DFT results

compound	symmetry	method	average volume per atom [Å³ per atom]
hexagonal Ti<sub>5</sub>Zn<sub>2</sub>O<sub>12</sub>	#186	HSE06	11.0